At the AM05 level, a niobium atom occupying a titanium lattice site (Nb_Ti) (site 2 of 2) in lanthanum dititanate (space group Cmc21) (site fraction 1/8) (remark: doubtful) shows a total spin magnetic moment of the cell of 0.435 μ_B and a maximum local spin moment of 0.083 μ_B.

According to LDA, a nitrogen atom occupying an oxygen lattice site (N_O) (next to 3 Ga) in gallium aluminum oxide (GaAlO3) (space group Cm) (with 5.56% nitrogen) has a total spin magnetic moment of the cell of 1 μ_B and a maximum local spin moment of 0.705 μ_B.

At the GGA-PBEsol level, a neutral Sb vacancy (site 3 of 6) in GaAl5Sb6 (space group Pm) (24-atom cell) (remark: doubtful) shows a total spin magnetic moment of the cell of 0.224 μ_B and a maximum local spin moment of 0.015 μ_B.

According to PBE+D3(BJ), an antimony atom occupying a silicon lattice site (Sb_Si) in sinoite (disilicon dinitride oxide) (site fraction 1/12) has a total spin magnetic moment of the cell of 1 μ_B and a maximum local spin moment of 0.183 μ_B.

At the r²SCAN level, a nitrogen atom occupying an oxygen lattice site (N_O) in manganese indium oxide (MnIn2O4) (space group I41/amd) (site fraction 1/16) shows a total spin magnetic moment of the cell of 1 μ_B and a maximum local spin moment of 4.077 μ_B.

According to GGA-PBEsol, a neutral magnesium vacancy defect (Vac_Mg) (next to 4 S) in ordered Mg0.4Zn0.6S0.8Se0.2 (space group Cm) (supercell of 30 atoms) (remark: doubtful: the moment doesn't fit the electron count, so bands are partly filled on this k-mesh) has a total spin magnetic moment of the cell of 1.667 μ_B and a maximum local spin moment of 0.206 μ_B.

According to r²SCAN, a hafnium atom occupying a tantalum lattice site (Hf_Ta) in tantala (space group Pmmn) (with 12.5% hafnium) (remark: doubtful: the moment doesn't fit the electron count, so bands are partly filled on this k-mesh) has a total spin magnetic moment of the cell of 0.866 μ_B and a maximum local spin moment of 0.147 μ_B.

According to GGA-PBEsol, a neutral tin vacancy defect (Vac_Sn) in perovskite barium stannate (supercell of 35 atoms) has a total spin magnetic moment of the cell of 4 μ_B and a maximum local spin moment of 0.373 μ_B.